- As vacancy near the interface of Al$_2$O$_3$ on cation-terminated In$_{0.5}$Ga$_{0.5}$As(001), depth 4.9 Å in In$_{0.5}$Ga$_{0.5}$As from interface 1, upper cation-terminated In$_{0.5}$Ga$_{0.5}$As(001)/Al$_2$O$_3$ interface: TASK (remark: one site in one model; shallow levels aren't counted; includes a wider rearrangement of the stack) equilibrium trap charge state with the Fermi level at E$_v$ of In$_{0.5}$Ga$_{0.5}$As 1 e, favored charge state under n-type-limit conditions, E$_F$ = E$_C$ of In$_{0.5}$Ga$_{0.5}$As -1 e